Ba2ErTaO6 (I4/m) | r²SCAN+rVV10 | density 8.08 g/cc | signed distance to the hull of all other phases (positive above) -104 meV per atom
Be16BC7 (R-3m) | DFT-r2SCAN | total magnetic moment per atom 0.00 μB per atom
Mg4AuV3O12 (I-42d) | DFT-HSE06 | cell volume per atom 11.5 Å³ per atom
spinel cadmium aluminum oxide (Fd-3m), wavelength: 213, thickness: 1000, diameter: 30, bias: 2, gap: HSE06, bands: semilocal, hole mobility: 2 | AMSET (on r²SCAN's bands) (remark: with an input set by hand) | photodiode electron mobility μn 242.2 cm²/(V s)
Nb6GaGe (Pm-3) | DFT-r2SCAN | calculated Eg 0.00 eV
Ag3AuIn2Ga2Te8 (P2) | strained cells' stresses (r²SCAN+rVV10) | longitudinal modulus used as AMSET input 70 GPa
Li2PtAl3O6 (R-3m) | DFT-r2SCAN | cell volume per atom 8.8 Å³ per atom
Pb4MgSeS4 (I4/m) | r²SCAN+rVV10 | B0 54 GPa
MgAl2SiO6 (R3) | DFT-r2SCAN | elastic shear modulus 153 GPa | modulus of elasticity 380 GPa
Rb2LiYCl6 (Fm-3m) | r²SCAN+rVV10 | density 2.96 g/cc | signed distance to the hull of all other phases (positive above) 2 meV per atom | crystal binding energy relative to isolated atoms 4.03 eV per atom
Bi4CdS7 (P-3m1) | r²SCAN+rVV10 | B0 39 GPa
Ba3Ru2O10 (P3), temperature: 300 | Boltzmann equation in r²SCAN (remark: without scattering by spins) | average κL at 300 K (BTE, r2SCAN) 0.45 W/mK | smallest eigenvalue of the κL tensor at 300 K (r2SCAN-BTE) 0.43 W/mK | ratio of maximum to minimum directional lattice thermal conductivity at 300 K from the Boltzmann transport equation with the r2SCAN functional 1.11